DFT results

Q: What does DFT-LDA give for the (100) surface of Ni2Ge3O8 (C2/m) (4.7 Å film)?
A: The E_vac − E_VBM is 5.78 eV.

Task: estimate the HSE12 result for the Cd2S3Zn (10-10) surface (P6_3mc, #186) (film 6.9 angstroms in thickness).
Answer: E_vac − E_VBM 6.69 eV

Q: What does sX-LDA give for Re substituting for In in wolframite-type InVO4 (P2/c) (1 in 4) (remark: doubtful)?
A: The calculated maximum gap around the Fermi energy is 0.983 eV.

Q: What does DFT-LDA give for NbRh (P2/m, #10)?
A: The DOS near EF (about ±0.2 eV) is 0.992 states/eV per atom.

Task: estimate the r²SCAN result for the SeTi (110) surface (Pnma, #62) (film 7.5 angstroms in thickness).
Answer: electron affinity (EA) 3.82 eV

Q: What does HSE give for Ca6OSn2 (Fm-3m, #225)?
A: The calculated smallest direct gap is 0.800 eV.

Q: What does r²SCAN give for the C2FeSc (100) surface (P4/nmm, #129) (film 8.3 angstroms in thickness)?
A: The work function φ is 3.63 eV.

Q: What does PET-OMat-S (machine-learned potential) give for the (001) surface of YVO3 (Pnma) (7.8 Å film)?
A: The surface energy γ is 1.40 J/m^2.

Q: What does r²SCAN give for Ba3Cl2Si (Immm, #71)?
A: The V/N is 36.5 Å^3/atom.

Q: What does HSE06+D3(BJ) give for phosphorus incorporated on the germanium sublattice (P_Ge) in Br2GeLa2 (P-3m1, #164) (substitution level 1/7)?
A: The calculated maximum gap around the Fermi energy is 0.590 eV and the calculated electronic gap between occupied and empty levels is 0.000 eV.

Task: estimate the HSE result for As2Te2TiZr (Imm2, #44).
Answer: DOS near EF (about ±0.2 eV) 0.075 states/eV per atom

Q: What does GGA-PBEsol give for Cl substituting for O in BeO (F-43m) (1 in 27) (remark: doubtful)?
A: The total spin magnetic moment of the cell is 0.405 μB and the largest local magnetic moment (spin contribution) is 0.005 μB.

Task: estimate the r²SCAN result for chromium incorporated on the iron sublattice (Cr_Fe) in FeZn4Zr (F-43m, #216) (substitution level 1/4) (remark: doubtful: the moment doesn't fit the electron count, so bands are partly filled on this k-mesh).
Answer: total spin magnetic moment of the cell 4.784 μB and largest local magnetic moment (spin contribution) 3.162 μB

Task: estimate the rVV10 result for Pt2S3Te (P1).
Answer: calculated E_gap 0.00 eV

Task: estimate the HSE result for Ag2AsCs3PRb (Pm, #6).
Answer: ΔE_mix vs. Amm2 Cs4Ag2PAs and Amm2 Rb4Ag2PAs 2.861 meV/atom

Q: What does r2SCAN+SOC give for NiPt2Zn (I4/mmm, #139)?
A: The DOS near EF (about ±0.2 eV) is 0.702 states/eV per atom, the largest local magnetic moment (spin contribution) is 0.988 μB and the largest magnitude of the atomic orbital moment μL is 0.074 μB.